[r²SCAN+rVV10] Al,Ti-codoped t-HfO2 (P42/nmc) with 12.5% Al and 6.25% Ti on the cation sublattice and 3.12% of O sites vacant for charge compensation, fully relaxed, single Hf26Al4Ti2O62 SQS (remark: the tetragonal cell is distorted, and is tetragonal only on average): average Bader charge of Al = 2.58 e, average Bader charge of Hf = 2.73 e, average Bader charge of Ti = 2.34 e, average Bader charge of O = -1.39 e
[r²SCAN+rVV10] zinc blende AlN with Lu on 8.33% of the cation sites, stress-free, one quasi-random Al44Lu4N48 cell: average Bader charge of Al = 2.49 e, average Bader charge of Lu = 1.91 e, average Bader charge of N = -2.44 e
[r²SCAN+rVV10] rocksalt-structured AlN with substitutional La at a cation fraction of 8.33%, fully relaxed, single Al44La4N48 SQS: average Bader charge of Al = 2.52 e, average Bader charge of La = 1.80 e, average Bader charge of N = -2.46 e
[r²SCAN+rVV10] rocksalt-structured Al0.67Sc0.33N with substitutional Y at a cation fraction of 2.08%, fully relaxed, single Al31Sc16YN48 SQS: average Bader charge of Al = 2.52 e, average Bader charge of Sc = 1.89 e, average Bader charge of Y = 1.95 e, average Bader charge of N = -2.30 e
[r²SCAN+rVV10] AlN (wurtzite), B content 8.33% of all cation sites, B in alternate (0001) layers only, σ = 0, Al44B4N48 supercell: average Bader charge of Al = 2.50 e, average Bader charge of B = 2.19 e, average Bader charge of N = -2.47 e
[r²SCAN+rVV10] gadolinium-doped wurtzite Al0.67Sc0.33N (8.33% of cation sites), fully relaxed, single Al28Sc16Gd4N48 SQS: average Bader charge of Al = 2.49 e, average Bader charge of Sc = 1.88 e, average Bader charge of Gd = 1.85 e, average Bader charge of N = -2.23 e
[r²SCAN+rVV10] Zn/Hf co-doped zinc-blende AlN (8.33% Zn and 8.33% Hf, as fractions of cation sites), fully relaxed, single Al40Zn4Hf4N48 SQS: average Bader charge of Al = 2.49 e, average Bader charge of Hf = 2.29 e, average Bader charge of Zn = 1.06 e, average Bader charge of N = -2.35 e
[r²SCAN+rVV10] held-flat layered hexagonal AlN with 6.25% O substituting on the anion sublattice and 2.08% charge-compensating vacancies on the cation sublattice, σ = 0, Al47N45O3 supercell: average Bader charge of Al = 2.53 e, average Bader charge of N = -2.53 e, average Bader charge of O = -1.77 e
[r²SCAN+rVV10] wurtzite Al0.75Sc0.25N with Ga on 8.33% of the cation sites, (0001) film at -3% biaxial strain, one quasi-random Al32Sc12Ga4N48 cell: average Bader charge of Al = 2.50 e, average Bader charge of Ga = 1.64 e, average Bader charge of Sc = 1.87 e, average Bader charge of N = -2.27 e
[r²SCAN+rVV10] monoclinic (P21/c) HfO2 with Al on 6.25% of the cation sites, Y on 6.25% of the cation sites and compensating vacancies on 3.12% of the O sites, stress-free, one quasi-random Hf28Al2Y2O62 cell: average Bader charge of Al = 2.59 e, average Bader charge of Hf = 2.71 e, average Bader charge of Y = 2.24 e, average Bader charge of O = -1.38 e
[r²SCAN+rVV10] wurtzite Al0.67Sc0.33N with Ga on 8.33% of the cation sites, (0001) film at -1% biaxial strain, one quasi-random Al28Sc16Ga4N48 cell: average Bader charge of Al = 2.49 e, average Bader charge of Sc = 1.88 e, average Bader charge of Ga = 1.63 e, average Bader charge of N = -2.22 e
[r²SCAN+rVV10] Mg/Hf co-doped rocksalt AlN with 16.7% Mg and 16.7% Hf on the cation sites, fully relaxed, single Al32Mg8Hf8N48 SQS: average Bader charge of Al = 2.53 e, average Bader charge of Hf = 2.39 e, average Bader charge of Mg = 1.71 e, average Bader charge of N = -2.37 e